{"compound": "TiGeO4", "space_group": "I-4m2", "system": "(100) surface, 3.7 Å film", "method": "HSE", "mean nearest-neighbour distance [angstrom]": 1.813, "film thickness t from the outermost nuclear positions [angstrom]": 2.901, "min. internuclear distance [angstrom]": 1.778}
{"compound": "MgPdGa", "space_group": "I4mm", "system": "neutral Pd-on-Ga antisite, 27-atom cell", "method": "SCAN+rVV10", "mean density of states in a window of roughly ±0.4 eV centred on E_F [states/eV per atom]": 0.321}